DFT results

According to r2SCAN+rVV10, C19H16BrOP (P2_1, monoclinic) has an energy above hull of 224 meV/atom, a cohesive energy of 5.07 eV/atom and a density of 1.51 g/cm³.
At the DFT (r2SCAN) level, CaCu2F8 (I422, tetragonal) shows a formation energy of -2.3 eV per atom.
According to DFT (r2SCAN), MgRhSi (Pnma) has a mean Bader basin volume (Mg) of 5.7 Å³, a mean Bader basin volume (Rh) of 23.3 Å³ and a mean Bader basin volume (Si) of 16.9 Å³.
At the DFT (r2SCAN) level, CaAgZnSn2 (I-4m2, tetragonal) shows an interband ε2 (0.5 eV) of 8.8, an interband ε2 (0.75 eV) of 10, an interband ε2 (1 eV) of 15, an interband ε2 (1.25 eV) of 27, an interband ε2 (1.5 eV) of 25 and an interband ε2 (2 eV) of 16.
At the r2SCAN+U level, Zn2Mo3O8 (P63mc) shows a bulk over shear modulus of 2.54, a longitudinal sound speed of 6.77 km/s, a transverse sound speed of 3.44 km/s, a mean sound speed of 3.86 km/s, a Debye temperature of 516 K and a minimum lattice thermal conductivity of 1.5 W/(m K).
At the r2SCAN+rVV10 level, Pb2Bi2S5 (P-3m1, trigonal) shows a mean electron effective mass of 0.28 electron masses.
At the r2SCAN+rVV10 level, CaSb2O4 (C2/m, monoclinic) shows a shear modulus of 21.1 GPa, a Young's modulus of 52.3 GPa, a Poisson ratio of 0.24, a density of 5.04 g/cm³, a hydrostatic bulk modulus of 28.2 GPa and a universal anisotropy index of 3.3.
At the r2SCAN+rVV10 shifted to the HSE06 gap level, In2(BF4)F (Cm, monoclinic) shows a refractive index at 589 nm (along a) of 3.49, a refractive index at 589 nm (perpendicular to the ab plane) of 1.69 and a refractive index at 589 nm (along b) of 1.75.
At the r2SCAN+rVV10 level, Cs4SrSn3Te9 (R3, rhombohedral) shows a band centre from the valence band top (filled shells, Te 5s) of -10.12 eV, an electrons per atom (filled shells, Te 5p) of 4.7 and a band centre from the valence band top (filled shells, Te 5p) of -1.40 eV.
According to r2SCAN+rVV10, RbZn2NpBr8 (R-3, rhombohedral) has a site moments (Np) of 3.77 μB.
At the hybrid DFT (HSE06) level, AgBiGeTe3 (Imm2, orthorhombic) shows a calculated band gap of 0.0 eV.
At the r2SCAN+U level, RbMgUBr6 (P-31c, trigonal) shows a nearest neighbours (Mg–Br) of 2.70 Å, a nearest neighbours (U–Br) of 2.93 Å and a nearest neighbours (Rb–Br) of 3.45 Å.
According to DFT (r2SCAN), La2Mg6Zn3 (P-62m) has a resistivity times mean free path along worst axis of 27.6 ×10⁻¹⁶ Ω m².
According to r2SCAN+rVV10, BaGa (R-3m, rhombohedral) has an interband ε2 (0.5 eV) of 34, an interband ε2 (0.75 eV) of 23, an interband ε2 (1 eV) of 22, an interband ε2 (1.25 eV) of 16, an interband ε2 (1.5 eV) of 16 and an interband ε2 (2 eV) of 16.
At the DFT (r2SCAN) level, CaY4Se5 (R-3m, rhombohedral) shows an electrons per atom (filled shells, Y 4d) of 2.2, an electrons per atom (filled shells, Se 4p) of 4.8 and a band centre from the Fermi level (filled shells, Se 4p) of -5.11 eV.
At the r2SCAN+rVV10 level, K2NiTiS4 (C2/c, monoclinic) shows an energy above hull of 50 meV/atom, a cohesive energy of 4.27 eV/atom and a density of 2.56 g/cm³.
At the r2SCAN+rVV10 level, CsRbMoSeS2 (C2/m) shows a nearest neighbours (Mo–S) of 2.24 Å, a nearest neighbours (Mo–Se) of 2.37 Å, a nearest neighbours (Rb–S) of 3.31 Å and a nearest neighbours (Cs–S) of 3.56 Å.
According to DFT (r2SCAN), AgCrZrSe4 (Imma, orthorhombic) has a field gradient Vzz (Zr) of -2.85 ×10²¹ V/m², a field gradient's asymmetry (Zr) of 0.92, a quadrupole coupling size (Zr) of 12.1 MHz and a highest NQR line (Zr) of 3.25 MHz.
At the DFT (r2SCAN) level, Pd12PtCu6 (R-3, rhombohedral) shows a plasma frequency of 2.68 eV, a rms Fermi velocity of 1.77 ×10⁵ m/s, a resistivity times mean free path of 14.6 ×10⁻¹⁶ Ω m², a lowest plasma frequency of 2.59 eV, a highest plasma frequency of 2.85 eV and a resistivity times mean free path along best axis of 13.8 ×10⁻¹⁶ Ω m².
At the DFT (r2SCAN) level, LaTm3S6 (P21/m) shows a bulk over shear modulus of 2.05, a longitudinal sound speed of 4.68 km/s, a transverse sound speed of 2.54 km/s, a mean sound speed of 2.84 km/s, a Debye temperature of 296 K and a minimum lattice thermal conductivity of 0.67 W/(m K).
At the DFT (r2SCAN) level, Sr2Cu4Al5 (Fmmm, orthorhombic) shows a states at the Fermi level per eV per atom of its element (Sr 4d) of 0.41, a states at the Fermi level per eV per atom of its element (Cu 3d) of 0.086 and a states at the Fermi level per eV per atom of its element (Al 3p) of 0.43.
According to r2SCAN+SOC, TlPb2InF8 (P2/m) has a valence spin splitting of 0.00 meV, a valence spin splitting coefficient α of 0.00 eV Å, a conduction spin splitting of 0.00 meV and a conduction spin splitting coefficient α of 0.00 eV Å.
At the r2SCAN+rVV10 level, ZrTe2I2 (C2/m, monoclinic) shows a band centre from the valence band top (filled shells, I 5p) of -2.45 eV.
According to DFT (r2SCAN), YFePdGe2 (I-4m2, tetragonal) has a formation energy of -0.6 eV per atom.
At the DFT (r2SCAN) level, NdCoGe2 (Cmcm) shows an electrons per atom (filled shells, Nd 5d) of 2.3, a band centre from the Fermi level (filled shells, Nd 5d) of -2.64 eV, an electrons per atom (filled shells, Co 3d) of 8.0, a band centre from the Fermi level (filled shells, Co 3d) of -1.59 eV, an electrons per atom (filled shells, Ge 4s) of 1.4 and a band centre from the Fermi level (filled shells, Ge 4s) of -8.91 eV.
At the DFT (r2SCAN) level, NbPdGa2 (P4/mmm, tetragonal) shows a nearest neighbours (Pd–Ga) of 2.64 Å and a nearest neighbours (Nb–Ga) of 2.84 Å.
At the r2SCAN+SOC level, rhombohedral BiI3 (R-3) shows a valence spin splitting of 0.00 meV, a valence spin splitting coefficient α of 0.00 eV Å, a conduction spin splitting of 0.00 meV and a conduction spin splitting coefficient α of 0.00 eV Å.
According to DFT (r2SCAN), SrCaAgGa (Amm2, orthorhombic) (remark: metallic, and in good metals electrons carry most of the heat) has a bulk over shear modulus of 3.29, a longitudinal sound speed of 3.19 km/s, a transverse sound speed of 1.48 km/s, a mean sound speed of 1.67 km/s, a Debye temperature of 162 K and a minimum lattice thermal conductivity of 0.36 W/(m K).
At the DFT (r2SCAN) level, Y5Ir2O12 (C2/m, monoclinic) shows a bulk modulus of 164 GPa.
At the DFT (r2SCAN) level, Au5Ga (Cmmm, orthorhombic) shows a resistivity times mean free path along worst axis of 13.5 ×10⁻¹⁶ Ω m².
At the DFT (r2SCAN) level, Mn2FeGa3 (Cmce, orthorhombic) shows a calculated band gap of 0.0 eV.
At the DFT (r2SCAN) level, KEuCr2O8 (C2/m, monoclinic) shows a shear modulus of 11.2 GPa, a Young's modulus of 28.4 GPa, a Poisson ratio of 0.26, a density of 3.35 g/cm³, a hydrostatic bulk modulus of 15.3 GPa and a universal anisotropy index of 2.1.